DFT-PBEsol predicts that cubic BaNbO3 (at a pressure of 5 GPa) has a bulk modulus B of 210 GPa.
DFT-HSE06 gives CaLa2Ga3 (space group #123) an enthalpy of formation of -0.55 eV atom⁻¹.
DD-RSH-CAM gives ordered In0.5Al0.5BN2 (space group #121) a theoretical minimum direct energy gap of 4.622 eV.
PET-OMat-S+D3(BJ) (machine-learned potential) predicts that SrRuCdH6 (space group R3m) has a mean atomic volume of 10.6 Å^3/atom.